DFT results

| crystal | symmetry | functional | result |
|---|---|---|---|
| NaLiCs$_{2}$S$_{2}$ | C2/m, monoclinic | PET-OMAD-S (machine-learned potential) | polycrystalline shear modulus in the Voigt-Reuss-Hill approximation 5.58 GPa; Young's modulus E in the Hill approximation 14.99 GPa; Hill-averaged Poisson ratio 0.343; longitudinal sound speed in the polycrystalline material 2.754 km s⁻¹; shear sound speed (polycrystalline) 1.346 km s⁻¹; Debye temperature derived from elastic moduli 141.3 K |
| CaLu$_{2}$O$_{4}$ | Cmcm, orthorhombic | PET-OMAD-S (machine-learned potential) | polycrystalline shear modulus in the Voigt-Reuss-Hill approximation 59.72 GPa; Young's modulus E in the Hill approximation 153.4 GPa; Hill-averaged Poisson ratio 0.284; longitudinal sound speed in the polycrystalline material 4.913 km s⁻¹; shear sound speed (polycrystalline) 2.698 km s⁻¹; Debye temperature derived from elastic moduli 379.6 K |
| YCd$_{2}$SbO$_{6}$ | R3, rhombohedral | MACE-MPA-0 (machine-learned potential) | polycrystalline shear modulus in the Voigt-Reuss-Hill approximation 58.99 GPa; Young's modulus E in the Hill approximation 155.1 GPa; elastic stiffness c11 247.7 GPa; elastic stiffness c12 121.8 GPa; elastic stiffness c13 96.83 GPa; elastic stiffness c33 165.6 GPa |
| Sc2TaAsO8 | Cmmm | SevenNet-l3i5 (machine-learned potential) | polycrystalline shear modulus in the Voigt-Reuss-Hill approximation 93.58 GPa; Young's modulus E in the Hill approximation 241.1 GPa; Hill-averaged Poisson ratio 0.288; longitudinal sound speed in the polycrystalline material 7.438 km s⁻¹; shear sound speed (polycrystalline) 4.057 km s⁻¹; Debye temperature derived from elastic moduli 596.3 K |
| GeTiO$_{4}$ | P2/c, monoclinic | DFT (PBEsol) | polycrystalline shear modulus in the Voigt-Reuss-Hill approximation 111.8 GPa; Young's modulus E in the Hill approximation 289.2 GPa; Hill-averaged Poisson ratio 0.293; longitudinal sound speed in the polycrystalline material 8.533 km s⁻¹; shear sound speed (polycrystalline) 4.614 km s⁻¹ |
| CsAg$_{2}$ScP$_{2}$O$_{8}$ | P$\bar{3}$m1, trigonal | DFT (PBEsol) | polycrystalline shear modulus in the Voigt-Reuss-Hill approximation 37.63 GPa; Young's modulus E in the Hill approximation 98.13 GPa; elastic stiffness c11 154.5 GPa; elastic stiffness c12 76.68 GPa; elastic stiffness c13 58.43 GPa |
| Pt3Cu2 | P-3m1 | SevenNet-l3i5 (machine-learned potential) | polycrystalline shear modulus in the Voigt-Reuss-Hill approximation 63.78 GPa; Young's modulus E in the Hill approximation 172.2 GPa; elastic stiffness c11 300.2 GPa; elastic stiffness c12 160.9 GPa; elastic stiffness c13 129.2 GPa; elastic stiffness c33 285.9 GPa |
| Ca$_{2}$AuBi | Fm$\bar{3}$m, cubic | PET-OMAD-S (machine-learned potential) | polycrystalline shear modulus in the Voigt-Reuss-Hill approximation 24.39 GPa; Young's modulus E in the Hill approximation 62.16 GPa; elastic stiffness c11 87.74 GPa; elastic stiffness c12 25.05 GPa; elastic stiffness c44 20.60 GPa; Hill-averaged Poisson ratio 0.275 |